Within PBEsol + Boltzmann transport with a constant mean free path, orthorhombic SrPb [No. 63] (r²SCAN geometry, c < a < b setting) (remark: the same calculation in r2SCAN missed its lab check; so anisotropic that a polycrystal's value can lie far from the mean) is found to have an effective carrier density derived from the magnitude of the averaged Hall coefficient at 295 K of 0.757 ×10²² cm⁻³ and a Hall mobility per nm of mean free path at 295 K of 2.52 cm²/Vs.